Computed values

## parallel bilayer of PtS2 on HfS2 in AbC CaB stacking, sites lettered from the bottom, anions in capitals, strained to a common lattice
rev-vdW-DF2 results
remark: not checked against measurements
electrostatic potential step Δφ across the slab (vacuum above minus below): 78.1 mV

## anti-aligned SnSe2-on-HfSe2 bilayer in the AbC BaC registry, sites lettered from the bottom, anions in capitals, strained to a common lattice
HSE06-D3(BJ) on r2SCAN+rVV10 geometries results
remark: not checked against measurements
electrostatic potential step Δφ across the slab (vacuum above minus below): -55.6 mV

## 5-layer stack of MoS2 in AbA BcB AbA BaB CbC stacking, sites lettered from the bottom, anions in capitals
HSE06-D3(BJ) on r2SCAN+rVV10 geometries results
remark: not checked against measurements
electrostatic potential step Δφ across the slab (vacuum above minus below): 51.9 mV
vertical 2D polarization (up is positive): 0.460 pC/m

## AbA/BaB/AcA/BaB/AbA-stacked 5-layer WS2, sites lettered from the bottom, anions in capitals
HSE06-D3(BJ) on r2SCAN+rVV10 geometries results
remark: not checked against measurements
electrostatic potential step Δφ across the slab (vacuum above minus below): 0.0 mV
vertical 2D polarization (up is positive): 0.000 pC/m

## SeWS/SWSe bilayer of Janus WSSe in the AbA BcB configuration, sites lettered from the bottom, anions in capitals
HSE06-D3(BJ) on r2SCAN+rVV10 geometries results
remark: not checked against measurements
electrostatic potential step Δφ across the slab (vacuum above minus below): -57.0 mV

## 4-layer stack of GaSe in AbbA BccB CaaC AbbA stacking, sites lettered from the bottom, anions in capitals
HSE06-D3(BJ) on r2SCAN+rVV10 geometries results
remark: not checked against measurements
electrostatic potential step Δφ across the slab (vacuum above minus below): -46.5 mV
vertical 2D polarization (up is positive): -0.412 pC/m

## polar AbA BcB configuration of parallel bilayer MoSe2, under a vertical pressure of 8 GPa, sites lettered from the bottom, anions in capitals
rev-vdW-DF2 results
remark: not checked against measurements
electrostatic potential step Δφ across the slab (vacuum above minus below): -124.9 mV
interlayer C-mode frequency (rigid-layer approximation): 34.3 1/cm
rigid-layer compressional mode frequency: 59.7 1/cm
splitting between the two highest valence bands at K: 149 meV
average electrostatic potential at the top-layer atoms relative to the bottom-layer atoms: -118.6 mV

## an antiparallel bilayer of ZrS2 on GaSe in AbbA AcB stacking, sites lettered from the bottom, anions in capitals, strained to a common lattice
optB86b-vdW results
remark: not checked against measurements
electrostatic potential step Δφ across the slab (vacuum above minus below): -163.4 mV

## anti-aligned SnS2-on-ZrS2 bilayer in the AbC AcB registry, sites lettered from the bottom, anions in capitals, strained to a common lattice
HSE06-D3(BJ) on r2SCAN+rVV10 geometries results
remark: not checked against measurements
electrostatic potential step Δφ across the slab (vacuum above minus below): 11.8 mV

## bilayer of α-In2Se3-type Ga2Se3 (fourfold side down) in AbBcA AcCbA stacking, sites lettered from the bottom, anions in capitals
HSE06-D3(BJ) on r2SCAN+rVV10 geometries results
remark: not checked against measurements
electrostatic potential step Δφ across the slab (vacuum above minus below): -2624.3 mV

## an antiparallel bilayer of HfS2 in AbC AcB stacking, sites lettered from the bottom, anions in capitals
HSE06-D3(BJ) on r2SCAN+rVV10 geometries results
remark: not checked against measurements
electrostatic potential step Δφ across the slab (vacuum above minus below): 24.3 mV

## 1L-WS2 on 1L-MoS2 (antiparallel, AbA BaB), sites lettered from the bottom, anions in capitals, strained to a common lattice
optB86b-vdW results
remark: not checked against measurements
electrostatic potential step Δφ across the slab (vacuum above minus below): 34.2 mV
interlayer C-mode frequency (rigid-layer approximation): 19.8 1/cm
rigid-layer compressional mode frequency: 34.5 1/cm